crystal  theory  remark  thermochemical threshold energy at 0 K [eV]
dissociation of an isolated SnF(OH)3 molecule into Sn(OH)3 and F⁻ upon capture of a free electron  PBE0-D3(BJ)//ωB97X-D3(BJ)  not checked against measurements  1.42